First-principles data

Calculations on AlCrGeO6 (space group P42nm) with r2SCAN+U yield a plasma energy ħω_p of 0.70 eV, an RMS Fermi velocity of 1.51 ×10⁵ m/s, an electrical resistivity times electron MFP of 155 ×10⁻¹⁶ Ω m², a lowest free-carrier plasma energy of 0.68 eV, a max. plasma freq. of 0.71 eV and a figure of merit ρλ along the optimal transport axis of 154 ×10⁻¹⁶ Ω m².

Calculations on Ni8Ge2Si (space group C2/m) with r²SCAN yield a plasma energy ħω_p of 4.06 eV, an RMS Fermi velocity of 3.28 ×10⁵ m/s, an electrical resistivity times electron MFP of 10.5 ×10⁻¹⁶ Ω m², a lowest free-carrier plasma energy of 3.56 eV, a max. plasma freq. of 4.38 eV and a figure of merit ρλ along the optimal transport axis of 9.22 ×10⁻¹⁶ Ω m².

Calculations on MgFeGe4 (space group I4/mcm) with r²SCAN yield a plasma energy ħω_p of 2.27 eV, an RMS Fermi velocity of 4.27 ×10⁵ m/s, an electrical resistivity times electron MFP of 48.2 ×10⁻¹⁶ Ω m², a lowest free-carrier plasma energy of 1.40 eV, a max. plasma freq. of 3.40 eV and a figure of merit ρλ along the optimal transport axis of 25.0 ×10⁻¹⁶ Ω m².

With r²SCAN, we obtain for V16SiC4 (space group C2/m) a plasma energy ħω_p of 2.07 eV, an RMS Fermi velocity of 1.70 ×10⁵ m/s, an electrical resistivity times electron MFP of 21.5 ×10⁻¹⁶ Ω m², a lowest free-carrier plasma energy of 1.86 eV, a max. plasma freq. of 2.42 eV and a figure of merit ρλ along the optimal transport axis of 16.7 ×10⁻¹⁶ Ω m².

Calculations on Cu3(AsF6)F6 (space group Im-3m) with r²SCAN yield a plasma energy ħω_p of 1.10 eV, an RMS Fermi velocity of 1.26 ×10⁵ m/s and an electrical resistivity times electron MFP of 51.8 ×10⁻¹⁶ Ω m².

With r2SCAN+rVV10, we obtain for LiLaBi2 (space group P4/nmm) a plasma energy ħω_p of 4.02 eV, an RMS Fermi velocity of 6.93 ×10⁵ m/s, an electrical resistivity times electron MFP of 29.3 ×10⁻¹⁶ Ω m², a lowest free-carrier plasma energy of 1.08 eV, a max. plasma freq. of 4.87 eV and a figure of merit ρλ along the optimal transport axis of 20.8 ×10⁻¹⁶ Ω m².

With r²SCAN, we obtain for MgTiRhIr (space group F-43m) a plasma energy ħω_p of 1.70 eV, an RMS Fermi velocity of 4.83 ×10⁵ m/s and an electrical resistivity times electron MFP of 86.7 ×10⁻¹⁶ Ω m².

With r²SCAN, we obtain for Ca2AuZn4Ge3 (space group P-4m2) a plasma energy ħω_p of 4.55 eV, an RMS Fermi velocity of 8.04 ×10⁵ m/s, an electrical resistivity times electron MFP of 20.6 ×10⁻¹⁶ Ω m², a lowest free-carrier plasma energy of 2.61 eV, a max. plasma freq. of 5.26 eV and a figure of merit ρλ along the optimal transport axis of 15.8 ×10⁻¹⁶ Ω m².

With r²SCAN, we obtain for Sr2Mg12Ag5 (space group R-3m) a plasma energy ħω_p of 4.08 eV, an RMS Fermi velocity of 6.00 ×10⁵ m/s, an electrical resistivity times electron MFP of 19.2 ×10⁻¹⁶ Ω m², a lowest free-carrier plasma energy of 3.93 eV, a max. plasma freq. of 4.36 eV and a figure of merit ρλ along the optimal transport axis of 17.8 ×10⁻¹⁶ Ω m².

With r²SCAN, we obtain for BaCaCuGe3 (space group Fmmm) a plasma energy ħω_p of 1.56 eV, an RMS Fermi velocity of 3.37 ×10⁵ m/s, an electrical resistivity times electron MFP of 73.4 ×10⁻¹⁶ Ω m², a lowest free-carrier plasma energy of 0.99 eV, a max. plasma freq. of 2.23 eV and a figure of merit ρλ along the optimal transport axis of 35.6 ×10⁻¹⁶ Ω m².

Calculations on Y10NiSi5 (space group Fmm2) with r²SCAN yield a plasma energy ħω_p of 1.45 eV, an RMS Fermi velocity of 1.73 ×10⁵ m/s, an electrical resistivity times electron MFP of 44.2 ×10⁻¹⁶ Ω m², a lowest free-carrier plasma energy of 1.40 eV, a max. plasma freq. of 1.52 eV and a figure of merit ρλ along the optimal transport axis of 39.0 ×10⁻¹⁶ Ω m².

Calculations on Au2SnTe3 (space group P-3m1) with r2SCAN+rVV10 yield a plasma energy ħω_p of 4.62 eV, an RMS Fermi velocity of 7.28 ×10⁵ m/s, an electrical resistivity times electron MFP of 18.0 ×10⁻¹⁶ Ω m², a lowest free-carrier plasma energy of 4.48 eV, a max. plasma freq. of 4.88 eV and a figure of merit ρλ along the optimal transport axis of 16.4 ×10⁻¹⁶ Ω m².

With r²SCAN, we obtain for Y3Ru4Ga4 (space group Immm) a plasma energy ħω_p of 3.39 eV, an RMS Fermi velocity of 3.76 ×10⁵ m/s, an electrical resistivity times electron MFP of 17.8 ×10⁻¹⁶ Ω m², a lowest free-carrier plasma energy of 1.98 eV, a max. plasma freq. of 4.59 eV and a figure of merit ρλ along the optimal transport axis of 10.5 ×10⁻¹⁶ Ω m².

Calculations on Zr2PdZn2 (space group C2/m) with r²SCAN yield a plasma energy ħω_p of 3.08 eV, an RMS Fermi velocity of 2.90 ×10⁵ m/s, an electrical resistivity times electron MFP of 16.3 ×10⁻¹⁶ Ω m², a lowest free-carrier plasma energy of 2.78 eV, a max. plasma freq. of 3.58 eV and a figure of merit ρλ along the optimal transport axis of 12.1 ×10⁻¹⁶ Ω m².

Calculations on C36 TaCo2 with r²SCAN yield a plasma energy ħω_p of 2.20 eV, an RMS Fermi velocity of 1.32 ×10⁵ m/s, an electrical resistivity times electron MFP of 15.1 ×10⁻¹⁶ Ω m², a lowest free-carrier plasma energy of 1.99 eV, a max. plasma freq. of 2.30 eV and a figure of merit ρλ along the optimal transport axis of 14.5 ×10⁻¹⁶ Ω m².

With r²SCAN, we obtain for Sr4N2F5 (space group Immm) a plasma energy ħω_p of 1.12 eV, an RMS Fermi velocity of 2.40 ×10⁵ m/s, an electrical resistivity times electron MFP of 98.0 ×10⁻¹⁶ Ω m², a lowest free-carrier plasma energy of 0.12 eV, a max. plasma freq. of 1.94 eV and a figure of merit ρλ along the optimal transport axis of 33.2 ×10⁻¹⁶ Ω m².

Calculations on Cr3Ga4 (space group C2/m) with r²SCAN yield a plasma energy ħω_p of 1.67 eV, an RMS Fermi velocity of 2.12 ×10⁵ m/s, an electrical resistivity times electron MFP of 40.6 ×10⁻¹⁶ Ω m², a lowest free-carrier plasma energy of 1.13 eV, a max. plasma freq. of 2.13 eV and a figure of merit ρλ along the optimal transport axis of 26.5 ×10⁻¹⁶ Ω m².

With r²SCAN, we obtain for Ti2NbGe6 (space group C222) a plasma energy ħω_p of 4.16 eV, an RMS Fermi velocity of 5.81 ×10⁵ m/s, an electrical resistivity times electron MFP of 17.6 ×10⁻¹⁶ Ω m², a lowest free-carrier plasma energy of 3.96 eV, a max. plasma freq. of 4.31 eV and a figure of merit ρλ along the optimal transport axis of 16.2 ×10⁻¹⁶ Ω m².

Calculations on Ba6Au5 (space group Immm) with r²SCAN yield a plasma energy ħω_p of 3.16 eV, an RMS Fermi velocity of 4.00 ×10⁵ m/s, an electrical resistivity times electron MFP of 21.3 ×10⁻¹⁶ Ω m², a lowest free-carrier plasma energy of 2.84 eV, a max. plasma freq. of 3.33 eV and a figure of merit ρλ along the optimal transport axis of 19.5 ×10⁻¹⁶ Ω m².

Calculations on Sc5PTe4 (space group R-3m) with r²SCAN yield a plasma energy ħω_p of 3.03 eV, an RMS Fermi velocity of 3.70 ×10⁵ m/s, an electrical resistivity times electron MFP of 22.1 ×10⁻¹⁶ Ω m², a lowest free-carrier plasma energy of 2.34 eV, a max. plasma freq. of 3.33 eV and a figure of merit ρλ along the optimal transport axis of 19.0 ×10⁻¹⁶ Ω m².

With r²SCAN, we obtain for Y2Zr3Rh4 (space group P21/c) a plasma energy ħω_p of 2.03 eV, an RMS Fermi velocity of 2.45 ×10⁵ m/s, an electrical resistivity times electron MFP of 31.2 ×10⁻¹⁶ Ω m², a lowest free-carrier plasma energy of 1.86 eV, a max. plasma freq. of 2.11 eV and a figure of merit ρλ along the optimal transport axis of 28.9 ×10⁻¹⁶ Ω m².

With r²SCAN, we obtain for Zr2Ti4Co3C3 (space group C2/c) a plasma energy ħω_p of 1.46 eV, an RMS Fermi velocity of 1.37 ×10⁵ m/s, an electrical resistivity times electron MFP of 37.1 ×10⁻¹⁶ Ω m², a lowest free-carrier plasma energy of 0.67 eV, a max. plasma freq. of 1.72 eV and a figure of merit ρλ along the optimal transport axis of 27.6 ×10⁻¹⁶ Ω m².

Calculations on Nb2VW (space group Fm-3m) with r²SCAN yield a plasma energy ħω_p of 5.07 eV, an RMS Fermi velocity of 4.18 ×10⁵ m/s and an electrical resistivity times electron MFP of 9.04 ×10⁻¹⁶ Ω m².

With r²SCAN, we obtain for Mg4NiRh3 (space group R-3m) a plasma energy ħω_p of 5.90 eV, an RMS Fermi velocity of 6.55 ×10⁵ m/s and an electrical resistivity times electron MFP of 9.65 ×10⁻¹⁶ Ω m².